First-principles data

crystal, system, functional, remark, result
S on O's site near the interface of amorphous HfO2 on monolayer MoS2, "6.0 Å into the amorphous HfO2 from interface 1, at a site bonded to 3 Hf", HSE06+D3(BJ), one site in one model; this method missed its lab check, "CTL (+2/0) referenced to the VBM of single-layer MoS2 1.03 eV; EC − ε(+2/0) for monolayer MoS2 1.09 eV; (+2/0) charge transition level above the VBM of amorphous HfO2 1.90 eV; Ec − E(+2/0), amorphous HfO2 3.66 eV"
O vacancy near the a-SiO2/monolayer-MoS2 interface, "within a-SiO2, 4.1 Å beyond interface 1, first shell of 2 Si", HSE06+D3(BJ), one site in one model; a metastable level; includes a wider rearrangement of the stack; this method missed its lab check, "CTL (+2/+1) referenced to the VBM of single-layer MoS2 0.97 eV; EC − ε(+2/+1) for monolayer MoS2 1.15 eV; (+2/+1) charge transition level above the VBM of amorphous SiO2 3.69 eV; Ec − E(+2/+1), amorphous SiO2 3.78 eV"